At the r2SCAN+rVV10 shifted to the HSE06 gap level, SrSnTe2 [R-3m] shows a refractive index for 589 nm light polarised normal to the c axis of 4.29 and a refractive index along the c axis at 589 nm of 3.76.
According to r2SCAN meta-GGA, intermetallic Sc6Zn5In [Immm, no. 71] has a stiffness coefficient c11 of 165 GPa, a stiffness coefficient c12 of 62.4 GPa, a stiffness coefficient c13 of 15.0 GPa, a stiffness coefficient c22 of 117 GPa, a stiffness coefficient c23 of 62.6 GPa and a stiffness coefficient c33 of 162 GPa.
At the r2SCAN+rVV10 level, AlBS3 [Cmc21, no. 36] shows a Pugh's ratio B/G of 1.51, a longitudinal acoustic velocity of 5.98 km/s, a speed of sound (transverse waves) of 3.55 km/s, a mean sound velocity vm of 3.93 km/s, a Debye temperature (ΘD) of 458 K and a minimum lattice thermal conductivity κ_min of 1.1 W/(m·K).
According to r2SCAN + SOC, LiY3SiS7 [P63, no. 173] has an Eg (r2SCAN+SOC) of 2.64 eV.
At the r2SCAN meta-GGA level, Li5Si2As4 [C2/m, no. 12] shows a plasma frequency of 2.91 eV, an rms Fermi velocity ⟨v_F²⟩^(1/2) of 9.51 ×10⁵ m/s, a ρλ of 55.1 ×10⁻¹⁶ Ω m², an ωp,min of 0.15 eV, a Drude plasma energy (maximum over directions) of 5.02 eV and a resistivity–mean free path product along the best axis of 18.5 ×10⁻¹⁶ Ω m².
At the r2SCAN meta-GGA level, the yttrium iridium germanide Y2Ir3Ge5 [Ibam, no. 72] shows a modulus of elasticity in shear of 57.0 GPa, a Young's modulus of 152 GPa, a Poisson's ratio of 0.33, a density of 10.3 g/cm^3, a hydrostatic bulk modulus of 152 GPa and a universal anisotropy index A^U of 0.37.
According to r2SCAN+U shifted to the HSE06 gap, the yttrium vanadium oxide YVO3 [Imma, no. 74] has a n (E ∥ a, λ = 589 nm) of 2.43, a real part of the refractive index for E ∥ b at 589 nm of 2.10 and a refractive index along the c axis at 589 nm of 2.50.
At the r2SCAN meta-GGA level, SrZnOSe [P212121, no. 19] shows a convex hull distance ΔE_hull of 53 meV per atom, a cohesive energy (E_coh) of 4.11 eV atom⁻¹ and a density of 5.07 g/cm^3.